| crystal | case | functional | remark | log10 of the rate per empty site in s⁻¹ for gas-phase reactant at 1 Torr crossing the barrier at 25 °C | log10 of the rate per empty site in s⁻¹ for gas-phase reactant at 1 Torr crossing the barrier at 250 °C | log10 of the rate per empty site in s⁻¹ for gas-phase reactant at 1 Torr crossing the barrier at 600 °C | log10 k_ads→TS (s⁻¹) at 25 °C, adsorbed state as reactant |
|---|---|---|---|---|---|---|---|
| F-decorated α-quartz SiO2(0001), 9.7 F per nm² | etch step (*O)2SiF2 + CF3(g) → (*O)SiF2(CF3) + *O• (CF3• breaking the Si-O back bond, from the Si side), 1.44 nm² cell | transition-state theory on HSE06-D3(BJ)//r2SCAN+rVV10 | this method missed its lab check on barriers; semilocal DFT tends to lower or remove radicals' barriers | -46.5 | -25.9 | -14.8 | -37.5 |